r2SCAN+rVV10 gives C12H16ClN3O2S [P-1] a quadrupole coupling size (Cl) of 69.4 MHz and a highest NQR line (Cl) of 34.8 MHz.